NiV2 (space group Fmmm, no. 69) was studied in PBEsol, where its lowest optical phonon frequency at Γ (imaginary shown as negative) equals 140.9 1/cm. Within PET-OMat-S (machine-learned potential), MgAgAs-type PdErSb (remark: without LO-TO splitting) is found to have a highest phonon wavenumber at q = 0 (without LO–TO splitting) of 145 1/cm.